monoclinic Pt4Cu3Al (space group No. 12); HSE (remark: doubtful: it includes the strain energy of another functional's geometry); energy of formation: -0.55 eV per atom
Ca2Pd3 (space group P4/mbm); OFR2 (remark: doubtful: it includes the strain energy of another functional's geometry); energy of formation: -0.57 eV per atom
tetragonal Hg2SnSiAs4 (space group No. 82); HSE (remark: doubtful: it includes the strain energy of another functional's geometry); energy of formation: -0.07 eV per atom
Mg2Y2Rh4SnSi3 (space group Cm); r²SCAN; energy of formation: -0.87 eV per atom
monoclinic GaI2 (space group No. 5); PET-OMat-S (machine-learned potential); energy of formation: -0.59 eV per atom
trigonal SrMg2H6 (space group No. 162); HSE; energy of formation: -0.34 eV per atom
triclinic La4Se3S5 (space group No. 1); HSE; energy of formation: -2.02 eV per atom
trigonal Ti3VAl2C2 (space group No. 164); r²SCAN; energy of formation: -0.77 eV per atom
rhombohedral Ag2Pt3Cu3 (space group No. 166); vdW-DF2 (remark: doubtful: it includes the strain energy of another functional's geometry); energy of formation: 0.10 eV per atom
tetragonal K4AgCl5 (space group No. 79); PBEsol+D3 (remark: doubtful: it includes the strain energy of another functional's geometry); energy of formation: -1.88 eV per atom
monoclinic Mn2Co8Al3In3 (space group No. 6); r²SCAN; energy of formation: -0.13 eV per atom
IrRu8 (space group I4/mmm); GGA-PBEsol; energy of formation: 0.08 eV per atom